* a-SiO2 with 4.1 OH/nm², etch step (*O)3SiF + HF(g) → (*O)2SiF2 + *OH (HF breaking the Si-O back bond, with a neighbouring group of the surface as the proton's relay), initial bond lengths at one Si site: Si–F 1.58 Å, Si–O 1.60, 1.61, 1.63 Å, cell area 1.45 nm²: HSE06-D3(BJ)//r²SCAN+rVV10 (remark: r2SCAN+rVV10 missed its lab check on barriers; one patch of a glass that a learned potential made; one site of one small amorphous model; the reference surface relaxed to a lower form; the surface is metastable, as it has a lower form) intrinsic barrier from the adsorbed state 0.97 eV, transition-state energy relative to the separated reactants 0.44 eV, E_a,rev 1.77 eV
* H-Si(111) surface with each top Si atom singly terminated, etch step (*Si)3Si• + BCl3(g) → (*Si)3SiCl + BCl2(g) (the dangling bond taking Cl from BCl3), cell area 1.15 nm²: r²SCAN+rVV10 (remark: this method missed its lab check on barriers; a state is metallic, and so sensitive to the k-mesh; semilocal DFT tends to lower or remove radicals' barriers) ΔE‡ relative to the adsorbed reactants 1.08 eV, overall activation energy (maximum energy rise from any state to any later state, desorption included) 1.21 eV